clean Si$_{0.5}$Ge$_{0.5}$(100)-p(2×2) with buckled dimers, F atom (in BF2; bonded to B; one of 2 alike) of reacted BF3 (split into BF2 (on Ge) and F (on Si)), coverage 0.82 per nm²
functional: r2SCAN ΔSCF on r2SCAN+rVV10 geometries
remark: not checked against measurements; one random arrangement of the alloy; other products may be lower
F 1s binding energy shift relative to F bonded to B in gas-phase BF$_3$: -2.71 eV
initial-state term of ΔE$_B$(F 1s) relative to F attached to B in BF$_3$ gas: -0.12 eV
final-state relaxation contribution to the F 1s chemical shift from fluorine bonded to boron in the free BF$_3$ molecule: -2.59 eV

amorphous ternary oxide containing gallium and zinc in a mole ratio of 1 to 5, Ga atom (neighbours O at 1.83, 1.83 and 1.85 Å; H at 1.61 Å; nearest metal Zn at 2.89 Å; 1.61 Å from the defect) at an O vacancy holding two H (charge +2; as one H on metal and a hydroxyl; the missing O was bonded to 1 Ga and 3 Zn; nearest metals Ga at 1.8 Å, Zn at 1.9 Å, Zn at 2.5 Å, Ga at 3.2 Å and Zn at 3.2 Å)
functional: r2SCAN
remark: such values missed their lab check; a learned potential made the glass; the sign means little, as η is near 1
⁷¹Ga quadrupolar coupling constant C_Q: 13.5 MHz
asymmetry parameter of the nuclear quadrupole interaction: 0.88

amorphous ternary oxide containing gallium and zinc in a mole ratio of 1 to 1, O atom (neighbours Ga at 1.82 Å (which has 4 O), Zn at 1.89 Å (3 O), Ga at 1.91 Å (4 O); 2.81 Å from the defect) at an O vacancy (charge 0; the missing O was bonded to 2 Ga and 1 Zn; nearest metals Zn at 1.4 Å, Ga at 1.7 Å, Ga at 3.0 Å, Ga at 3.1 Å and Ga at 3.4 Å), 1 eV broadening, energy scale calibrated to ZnO's measured peak
functional: r2SCAN with half a core hole
remark: such values missed their lab check; a learned potential made the glass
O K-edge absorption onset at a cross section of 0.25 Mb: 532.48 eV
intensity-weighted mean energy of the O K-edge absorption (528–548 eV): 539.27 eV
photon energy at the only peak of the oxygen K-edge X-ray absorption spectrum: 538.8 eV

Pt in Fm-3m, substitutional Nb (Pt site) at the 1/2⟨110⟩ dislocation of edge character, Burgers vector 1/2⟨110⟩, line along ⟨112⟩, glide plane (111), one defect per 9.6 Å of line
functional: RPBE on PBEsol geometries
remark: the same calculation in r2SCAN missed its lab check in other metals
defect–dislocation binding energy, positive for attraction: 0.06 eV

a free-standing (101) film of 8 cation layers cut from polar orthorhombic (Pca21) Hf0.5Zr0.5O2, polar axis c, Hf and Zr in alternate planes, at +1.5% biaxial strain, with 1 × (OH⁻ added on the positive face and H⁺ added on the negative face) per 38 Å² cell
functional: HSE06 on r2SCAN+rVV10 geometries
remark: not checked against measurements; the bare film is only metastable
H$_2$O adsorption energy per pair of charges placed on the faces, relative to the clean slab (negative if exothermic): -2.501 eV

Ge(001)-(2×1):Cl surface, apart from the reacting sites, reaction Br* + H* → HBr(g) (recombinative desorption) at the two atoms of one dimer (Ge-Br and Sn-H), 2.56 nm² cell
functional: transition-state theory on rev-vdW-DF2//r2SCAN+rVV10
remark: r2SCAN+rVV10 missed its lab check on barriers; the products lie above the transition state
lg(k/s⁻¹) at 300 °C: 4.5
lg(k/s⁻¹) at 400 °C: 5.8
lg(k/s⁻¹) at 500 °C: 6.8

the reaction MoF6* → MoF5* + F* on Mo(110) precovered with 10.7 O per nm², 1.12 nm² cell
functional: RPBE//rev-vdW-DF2
remark: the layer has a lower arrangement that the search missed; the layer rearranges into a higher form than its reference, and a lower one may exist; the clean surface's value is doubtful
change in apparent activation energy relative to the clean surface, both measured from the gas phase: 1.36 eV

Ga vacancy near the interface of a SiO$_2$ layer on a GaN(1-100) substrate, 3.4 Å into the GaN from interface 2, at a site bonded to 4 N, Fermi level at the VBM of GaN, against α-Ga
functional: HSE06
remark: one site in one model; the defect moves or rebonds away from this site; not converged with the cell's size; a hybrid's energy for a metal is a doubtful reference; not checked against measurements
E$_f$ (q = +4): 5.00 eV